2D layered perovskite caesium antimony iodide, on the r2SCAN+rVV10 structure
functional: LC-ωPBE
computed E_gap: 5.6 eV
experiment: band gap = 2.05 eV (layered perovskite)